First-principles data

Within HSE06 hybrid DFT, InTlIr4U4 (P4/m) (remark: doubtful: it includes the strain energy of another functional's geometry) is found to have a formation energy from the elements of -0.75 eV per atom.